Computed values

r²SCAN+rVV10 run on a-Si3N4 surface bearing 4.3 NH2 groups and 4.3 NH groups per nm², reaction RuCpEt(CO)2 → RuC9H10O2* (in which the surface's Si-N bond parts; RuCpEt(CO)2 = dicarbonyl(cyclopentadienyl)(ethyl)ruthenium) at a full inhibitor layer of acetylacetone (enol) (bound by Hacac + NH2* → C5H7O2* + NH3; 3.4 per nm²), less one molecule per cell,, A = 1.16 nm² per cell (remark: one patch of a glass that a learned potential made; the slab has a lower form) finished: reacting O-Si distance at the transition state = 1.73 Å, reacting C-N distance at the transition state = 1.34 Å, reacting Si-N distance at the transition state = 2.39 Å